Simulation summary

Compound  Space group  System  Method  Remark  Result
La<sub>3</sub>Os<sub>2</sub>O<sub>10</sub>  C2/m  (110) facet, outermost layer O, subsurface O and La and, on the other side, outermost layer La, subsurface O and O  r²SCAN  -  mean specific surface energy 1.22 J/m2; average isotropic surface stress (positive = tensile) 0.0 N/m
Ba<sub>2</sub>LaFe<sub>3</sub>O<sub>9</sub>  P-3m1  -  r²SCAN  -  calculated E<sub>g</sub> (direct) 0.42 eV
BeSeO3·H2O  P212121  Li on Be's site, in the growth that favours it most  r²SCAN with HSE06 band edges  -  energy of formation for net charge +1 with the electron chemical potential at the VBM 1.52 eV; energy of formation for net charge 0 with the electron chemical potential at the VBM 1.52 eV; energy of formation for net charge -1 with the electron chemical potential at the VBM 3.38 eV
SrY<sub>2</sub>S<sub>4</sub>  Pnma  Li incorporated on the Sr sublattice (LiSr)  r²SCAN with HSE06 band edges  further charges may be stable  (-1/+1) level relative to the valence band maximum 0.29 eV; (-1/+1) level's depth below the conduction band minimum 2.47 eV